Calculated properties

Q: What does SevenNet-l3i5 (machine-learned potential) give for O incorporated on the F sublattice in wurtzite LiF (1 out of 18)?
A: The substitution energy is 4.28 eV.